First-principles data

Calculations on ordered MgGa2Sn0.5Ge0.5N4 in Amm2 with vdW-DF-cx (remark: doubtful: it includes the strain energy of another functional's geometry) yield an energy of mixing from MgGa2SnN4 and MgGa2GeN4 in the Pmm2 structure of 5.853 meV/atom.